Simulation summary

ordered AgAl0.5Ga0.5Se2 (I-4); PBEsol+D3; hole mass (harmonic mean over directions): 0.278 m_e
C6H4Te4 (P21/c); LDA; hole mass (harmonic mean over directions): 0.760 m_e
ZrPtS4 (P2/m), +1% uniaxial strain along [001]; rSCAN (remark: doubtful); hole mass (harmonic mean over directions): 0.668 m_e
KNiO6I (P312), +2.4% uniaxial strain along [0001]; r2SCAN (remark: doubtful); hole mass (harmonic mean over directions): 4.427 m_e
C7H8N4Te (P21); rVV10 (remark: doubtful: the cell isn't fully relaxed); hole mass (harmonic mean over directions): 4.295 m_e
CuAlC4N4 (P-43m); HSE06 (remark: doubtful); hole mass (harmonic mean over directions): 5.947 m_e
BaCaAl4Se4Te4 (C222), +0.75% uniaxial strain along [010]; PBEsol; hole mass (harmonic mean over directions): 0.600 m_e; energy relative to the unstrained cell: 0.187 meV/atom; uniaxial stress, positive in tension: 0.274 GPa
C10H12P2O4 (P-1); PBEsol+D3(BJ); hole mass (harmonic mean over directions): 2.564 m_e
AlBN2 (R3m), on the lattice of GaBN2; HSE06 (remark: doubtful); hole mass (harmonic mean over directions): 0.616 m_e
Li3VO4 (P2/c), uniaxial strain ε = -1% along [010]; LDA; hole mass (harmonic mean over directions): 1.374 m_e
NaO2I (C2/c); HSE06 (remark: doubtful); hole mass (harmonic mean over directions): 3.230 m_e
CH7P7O4 (Pc); rVV10 (remark: doubtful); hole mass (harmonic mean over directions): 1.183 m_e
CsCl-type CsBr (Pm-3m); EV93 (remark: doubtful); hole mass (harmonic mean over directions): 1.577 m_e
C10H6Te2 (P-1); r2SCAN+D3(BJ); hole mass (harmonic mean over directions): 1.821 m_e
In2Al5P6As (R3m), (11-20) in-plane biaxial strain of +1.5%; PBEsol; hole mass (harmonic mean over directions): 0.307 m_e; energy relative to the unstrained cell: 4.751 meV/atom; mean in-plane stress, positive in tension: 2.290 GPa
SrTiV2O8 (C2/m); r2SCAN; hole mass (harmonic mean over directions): 2.197 m_e; energy relative to the P-3m1 structure: -11.74 meV/atom
RbCNS (Pbcm); PBEsol (remark: doubtful); hole mass (harmonic mean over directions): 1.543 m_e
C3H6N8 (P-1); rVV10 (remark: doubtful: the cell isn't fully relaxed); hole mass (harmonic mean over directions): 2.574 m_e
Ge5H10N2Te2 (C2/c), under an applied pressure of 6 GPa; rVV10; hole mass (harmonic mean over directions): 0.884 m_e
cubic BaTiO3 (Pm-3m), under an applied pressure of 4 GPa; optB88-vdW (remark: doubtful); hole mass (harmonic mean over directions): 1.099 m_e
Ge (P4_32_12); GFN1-xTB (tight binding); hole mass (harmonic mean over directions): 0.203 m_e; vs observed: Ge (phase not stated): hole mass 0.37 m_e (4 K)
CsAlS2 (C2/c), using the CsAlSe2 cell parameters; PBEsol+D3(BJ) (remark: doubtful); hole mass (harmonic mean over directions): 2.594 m_e
α-GeSe; r2SCAN+rVV10; hole mass (harmonic mean over directions): 1.159 m_e
ordered Cd0.25Zn0.75O (Cm), using the MgZn3O4 cell parameters; LAK; hole mass (harmonic mean over directions): 0.587 m_e
FrK2Ag3Sb2 (R-3m); r2SCAN (remark: doubtful); hole mass (harmonic mean over directions): 0.543 m_e
BaSrGeS4 (P2_1/m); PBEsol; hole mass (harmonic mean over directions): 0.568 m_e
Cu2SO3 (P2_1/c), (010) in-plane biaxial strain of -0.8%; PBEsol (remark: doubtful); hole mass (harmonic mean over directions): 4.206 m_e
Sr2Sc2Se5 (Ima2); r2SCAN; hole mass (harmonic mean over directions): 0.426 m_e
TiO3 (Cmcm); LDA (remark: doubtful); hole mass (harmonic mean over directions): 2.998 m_e
C2H12F6N6Ti (C2/m); rVV10 (remark: doubtful); hole mass (harmonic mean over directions): 2.285 m_e
MgScNO (Pbcm); PBEsol (remark: doubtful); hole mass (harmonic mean over directions): 0.482 m_e
Mg2AlSbN4 (Pmn2_1), uniaxial strain ε = +0.75% along [001]; r2SCAN; hole mass (harmonic mean over directions): 1.407 m_e; energy relative to the unstrained cell: 0.445 meV/atom; uniaxial stress, positive in tension: 1.662 GPa